Simulation summary

[HSE06] amorphous ZrO2 on an amorphous Al2O3 substrate, O atom (bonded to 3 Zr at 2.02 to 2.21 Å; 2.3 Å from the defect's centre; 0.7 Å into the amorphous ZrO2 from the interface) at an O vacancy (charge 0; 1.8 Å into the amorphous ZrO2 from the interface) in a stack (remark: one small model of the interface): ground-state intrinsic atomic orbital charge q_IAO of O = -0.76 e
[HSE06] amorphous HfO2 on an amorphous In3GaZn2O8 substrate, O atom (bonded to 1 H at 0.97 Å, 2 Hf at 2.16 to 2.27 Å and 1 Zn at 2.19 Å; bonded to the added H; 1.0 Å into the amorphous HfO2 from the interface) at an O vacancy with added 2 H (charge +4; 0.7 Å into the amorphous HfO2 from the interface) in a stack (remark: one small model of the interface; includes a wider rearrangement of the stack; the passivant doesn't stay bonded at the defect): ground-state intrinsic atomic orbital charge q_IAO of O = -0.84 e